We ran HSE06 on Rh at the Al position in α-aluminum oxide (defect charge -1, electron spin 1/2, point symmetry ~C1) and found that its spin population summed over all Al atoms is 0.00 electrons, its spin population summed over all O atoms is 0.23 electrons and its spin population summed over all Rh atoms is 0.77 electrons.
We ran DD-PBE0 on HSE06 geometries on Hf on Al's site next to Zn on Al's site in wurtzite AlN (space group P63mc) (charge -1, spin 1/2, about Cs symmetry) and found that its spin population summed over all Al atoms is 0.36 electrons, its spin population summed over all Hf atoms is 0.32 electrons, its spin population summed over all N atoms is 0.32 electrons and its spin population summed over all Zn atoms is 0.00 electrons.